DFT results

Ta$_{2}$WB$_{2}$, (100) thin film, approximately 12 Å thick, indexed in the ordered unit cell, with Ti on the outermost Ta sites
functional: HSE12s
D(E) averaged from about 0.2 eV below to about 0.2 eV above E$_{F}$: 0.367 states/eV per atom

tetragonal Y$_{2}$SbTe (P4/mmm)
functional: r2SCAN+SOC
D(E) averaged from about 0.2 eV below to about 0.2 eV above E$_{F}$: 0.366 states/eV per atom
mean carrier speed at the Fermi energy: 7.346 10⁵ m/s

Hf4CoAg (P4/mmm), (101) surface, 9.1 Å film
functional: DFT-PBEsol
D(E) averaged from about 0.2 eV below to about 0.2 eV above E$_{F}$: 0.944 states/eV per atom
spin polarization near the Fermi level: -0.18 %

PtPdZn$_{4}$, (100) thin film, approximately 8 Å thick, indexed in the ordered unit cell, with Ag on the outermost Zn sites
functional: hybrid DFT (HSE06)
D(E) averaged from about 0.2 eV below to about 0.2 eV above E$_{F}$: 0.232 states/eV per atom